Crystal & Space group & System & Method & Remark & Result \\
\hline
Sc$_2$ZnAl intermetallic & Fm-3m & - & r2SCAN+rVV10 & - & magnetization M 0.00 μB per atom \\
magnesium iron oxide Mg$_4$FeO$_5$ & P2$_1$/m & - & PBEsol+U, of the electrons alone, at long wavelengths & - & index of refraction 1.877; n$_{max}$ − n$_{min}$ 0.086 \\
B2 MnNi & - & - & r2SCAN & - & ρ$_{calc}$ 7.58 g/cm^3; energy relative to competing phases -66 meV atom⁻¹; cohesion energy 4.22 eV atom⁻¹; Fermi-level density of states 0.50 per eV per atom \\
magnesium zinc selenide MgZnSe$_2$ & R3m & (01-18) slab & r2SCAN+rVV10 & - & surface formation energy 0.58 J m⁻² \\
thallium vanadium oxide Tl$_5$VO$_5$ & P1 & - & r2SCAN+rVV10 & - & shear modulus 9 GPa; Young modulus 24 GPa \\
Ca4NdO5 & C2/m & - & r2SCAN & - & bulk modulus 121 GPa \\
LiOsPt intermetallic & P3m1 & - & r2SCAN & - & ρ$_{ph}$(300 K) along the most conductive axis 5.23 μΩ·cm; electrical resistivity anisotropy ratio (max/min) 34.03; phonon contribution to the resistivity at 77 K (Ziman formula, r2SCAN meta-GGA) 1.19 μΩ·cm; phonon-limited temperature coefficient of resistivity α (r2SCAN, 300 K) 0.364 % per K; Drude mean free time of electrons at 300 K from the r2SCAN functional 16.2 fs; unscreened plasma frequency ω$_p$ from the r²SCAN functional 6.24 eV \\
TlErSe2 & R-3m & - & HSE06 & 4f levels left out & computed bandgap energy 1.64 eV \\
Sn$_3$Te$_2$Se & Pnma & - & r2SCAN & - & E$_{form}$ -0.31 eV atom⁻¹ \\
Ba2HgTaO6 & Fm-3m & - & r2SCAN+rVV10 & - & ρ$_{calc}$ 8.43 g/cm^3; energy relative to competing phases 79 meV atom⁻¹; cohesion energy 5.59 eV atom⁻¹; Fermi-level density of states 0.29 per eV per atom \\
YGeSbTe$_4$ & Pnma & temperature: 900, bands: hse06, carriers: holes, doping: 19 & phonons at Γ and the response to a field (r2SCAN) & - & static relative permittivity supplied to AMSET 31.7; effective POP energy 14 meV \\
W$_2$Si$_3$O$_{12}$ & P1 & - & r2SCAN & - & bulk modulus 29 GPa \\